- CaVS3 (Cmc21): SevenNet-0 (machine-learned potential) (remark: without LO-TO splitting) highest zone-center phonon frequency 397 cm-1
- Mo3Mn5 (P4/mmm): PET-OMat-S (machine-learned potential) (remark: without LO-TO splitting) highest zone-center phonon frequency 252 cm-1
- UCo$_{2}$Ge$_{2}$ (#139), +0.8% biaxial strain parallel to (001): DFT-PBEsol (remark: without LO-TO splitting) highest zone-center phonon frequency 303 cm-1
- C$_{9}$H$_{8}$BrNO (#2), at 8 GPa: r2SCAN+D3(BJ) (remark: without LO-TO splitting) highest zone-center phonon frequency 3274 cm-1
- ZnSiBiSb (#24): MACE-MPA-0 (machine-learned potential) (remark: without LO-TO splitting) highest zone-center phonon frequency 299 cm-1
- NiGe4 (P3121): SevenNet-0 (machine-learned potential) (remark: without LO-TO splitting) highest zone-center phonon frequency 214 cm-1
- GaCdBi2 (Fm-3m): DFT-PBEsol (remark: without LO-TO splitting) highest zone-center phonon frequency 91 cm-1
- CsAgGeF6 (P312): DFT-r2SCAN (remark: without LO-TO splitting) highest zone-center phonon frequency 601 cm-1
- Ta$_{5}$MoSi$_{2}$ (#115): PET-OMat-S (machine-learned potential) (remark: without LO-TO splitting) highest zone-center phonon frequency 269 cm-1
- Mo$_{2}$SSe$_{3}$ (#156), -1.5% biaxial strain parallel to (0001): GFN1-xTB (tight binding) (remark: doubtful: it relaxed to a cell whose proportions differ from the given one's by over 8%; without LO-TO splitting) highest zone-center phonon frequency 366 cm-1
- Ru2RhNiAl4 (P4mm): DFT-PBEsol (remark: without LO-TO splitting) highest zone-center phonon frequency 397 cm-1
- Sc$_{4}$PtPd$_{2}$Zn (#166): DFT-PBEsol (remark: without LO-TO splitting) highest zone-center phonon frequency 243 cm-1
- SrCd$_{2}$N$_{2}$ (#164): PET-MAD-S 1.6 (machine-learned potential) (remark: without LO-TO splitting) highest zone-center phonon frequency 363 cm-1
- YRu3AlSb (P-6m2): PET-OMat-S (machine-learned potential) (remark: without LO-TO splitting) highest zone-center phonon frequency 399 cm-1
- UAl3 (Pm-3m): HSEsol (remark: not the ground state; doubtful; without LO-TO splitting) highest zone-center phonon frequency 273 cm-1
- C10H4Cl4N2O2 (C2/c): r2SCAN+D3(BJ) (remark: without LO-TO splitting) highest zone-center phonon frequency 3179 cm-1
- RhCo$_{5}$Ni$_{4}$ (#156): SevenNet-0 (machine-learned potential) (remark: without LO-TO splitting) highest zone-center phonon frequency 287 cm-1
- K$_{2}$NaP (#194): BLYP+D3(BJ) (remark: without LO-TO splitting) highest zone-center phonon frequency 214 cm-1
- Nb$_{4}$MoSi$_{3}$C$_{8}$ (#156): PET-OMat-S (machine-learned potential) (remark: without LO-TO splitting) highest zone-center phonon frequency 694 cm-1
- CoPt3 (P4/nmm): DFT-PBEsol (remark: without LO-TO splitting) highest zone-center phonon frequency 254 cm-1
- Rh5Ni (P-3m1): DFT-PBEsol (remark: without LO-TO splitting) highest zone-center phonon frequency 271 cm-1
- PdNi$_{4}$ (#12): EAM (force field) (remark: without LO-TO splitting) highest zone-center phonon frequency 279 cm-1
- Ti$_{3}$HfO (#221): SevenNet-0 (machine-learned potential) (remark: without LO-TO splitting) highest zone-center phonon frequency 211 cm-1
- CsCl3 (R-3m): PET-OMat-S (machine-learned potential) (remark: without LO-TO splitting) highest zone-center phonon frequency 256 cm-1
- Ti$_{10}$Mn$_{8}$FeCo (#139): DFT-PBEsol (remark: without LO-TO splitting) highest zone-center phonon frequency 349 cm-1
- CISb (#59): PET-OMat-S+D3(BJ) (machine-learned potential) (remark: doubtful: it relaxed to a cell whose proportions differ from the given one's by over 8%; without LO-TO splitting) highest zone-center phonon frequency 1086 cm-1
- Ti$_{2}$RhNi$_{8}$ (#12): MACE-MPA-0 (machine-learned potential) (remark: without LO-TO splitting) highest zone-center phonon frequency 239 cm-1
- TiMoCo$_{3}$Pt$_{3}$ (#115): PET-OMat-S (machine-learned potential) (remark: without LO-TO splitting) highest zone-center phonon frequency 242 cm-1
- Mn$_{3}$AsCl$_{2}$Br (#6): MACE-MPA-0 (machine-learned potential) (remark: without LO-TO splitting) highest zone-center phonon frequency 261 cm-1
- Sc4AsTe2Se (I4/mmm): MACE-MPA-0 (machine-learned potential) (remark: without LO-TO splitting) highest zone-center phonon frequency 237 cm-1
- HgCdSeTe (#160), keeping the HgMgSeTe lattice: PET-OMat-S (machine-learned potential) (remark: without LO-TO splitting) highest zone-center phonon frequency 172 cm-1
- dhcp Al: DFT-PBEsol (remark: without LO-TO splitting) highest zone-center phonon frequency 324 cm-1